First-principles data

DFT-r2SCAN run on low-density amorphous structure of InGaZnO4 at 5.53 grams per cubic centimetre, In atom (bonded to 4 O and 1 H; to 5 O without the defect; 1.91 Å from the defect) at an O vacancy holding two H (charge +2; as one H on metal and a hydroxyl; the missing O was bonded to 1 In, 1 Ga and 1 Zn; nearest metals Zn at 1.9 Å, In at 2.1 Å, Ga at 2.7 Å, Zn at 3.4 Å and Zn at 3.4 Å) (remark: such values missed their lab check, which had only other elements; a learned potential made the glass) finished: C_Q(¹¹⁵In) = 259 MHz, ηQ = 0.54
LAK on r2SCAN geometries run on amorphous InZnO_x (In/Zn = 1/1), In atom (bonded to 5 O; 3.20 Å from the defect) at an O vacancy holding one H (charge -1; as H on metal; the missing O was bonded to 2 In and 1 Zn; nearest metals In at 1.6 Å, In at 1.8 Å, Zn at 2.3 Å, In at 3.2 Å and In at 3.3 Å) (remark: such values missed their lab check, which had only other elements; a learned potential made the glass; the structure isn't a minimum in HSE06; it may ionize in a larger cell; metals trap two of the electrons, and in HSE06 such forms are almost never as stable as charge +1) finished: C_Q(¹¹⁵In) = 293 MHz
LAK on r2SCAN geometries run on amorphous InZnO_x (In/Zn = 5/1), In atom (bonded to 5 O; 3.04 Å from the defect) at interstitial H (charge -1; as a hydroxyl; nearest metals In at 2.5 Å, In at 2.6 Å, In at 2.6 Å, In at 2.7 Å and In at 3.0 Å) (remark: such values missed their lab check, which had only other elements; a learned potential made the glass; it may ionize in a larger cell; metals trap two of the electrons, and in HSE06 such forms are almost never as stable as charge +1; includes a lasting rearrangement of the glass) finished: C_Q(¹¹⁵In) = 276 MHz
LAK on r2SCAN geometries run on a-In–Ga–Zn–O with cation ratio In:Ga:Zn = 2:2:1, In atom (bonded to 6 O at 2.08 to 2.47 Å), defect-free quenched configuration #1 (remark: such values missed their lab check, which had only other elements; a learned potential made the glass) finished: C_Q(¹¹⁵In) = -178 MHz
LAK on r2SCAN geometries run on a-In–Ga–Zn–O with cation ratio In:Ga:Zn = 1:1:4, In atom (neighbours O at 2.15, 2.18, 2.19, 2.26 and 2.43 Å; H at 1.77 Å; nearest metal Zn at 3.10 Å; 1.77 Å from the defect) at interstitial H (charge -1; as H on metal; nearest metals In at 1.8 Å, Ga at 2.4 Å, Zn at 2.6 Å, Zn at 2.7 Å and Ga at 3.3 Å) (remark: such values missed their lab check, which had only other elements; a learned potential made the glass; usually not the lowest form at this charge) finished: C_Q(¹¹⁵In) = -329 MHz, ηQ = 0.57
HSE06 on r2SCAN geometries run on amorphous InGaO_x (In/Ga = 3/1), In atom (bonded to 5 O; 3.88 Å from the defect) at an O vacancy holding one H (charge +1; as H on metal; the missing O was bonded to 3 In; nearest metals In at 2.0 Å, In at 2.1 Å, In at 2.2 Å, In at 3.7 Å and In at 3.7 Å) (remark: such values missed their lab check, which had only other elements; a learned potential made the glass) finished: C_Q(¹¹⁵In) = -448 MHz
LAK on r2SCAN geometries run on amorphous In-Ga-Zn oxide (In:Ga:Zn = 4:1:1), In atom (bonded to 5 O; 2.68 Å from the defect) at interstitial H (charge +1; as a hydroxyl; nearest metals In at 2.7 Å, Ga at 2.7 Å, In at 2.7 Å, In at 2.8 Å and In at 2.9 Å) (remark: such values missed their lab check, which had only other elements; a learned potential made the glass) finished: C_Q(¹¹⁵In) = 190 MHz
HSE06 on r2SCAN geometries run on am-In2O3, In atom (bonded to 6 O; 2.92 Å from the defect) at interstitial H (charge -1; as H on metal; nearest metals In at 1.9 Å, In at 2.0 Å, In at 2.9 Å, In at 3.0 Å and In at 3.2 Å) (remark: such values missed their lab check, which had only other elements; a learned potential made the glass; usually not the lowest form at this charge; the sign means little, as η is near 1) finished: C_Q(¹¹⁵In) = 166 MHz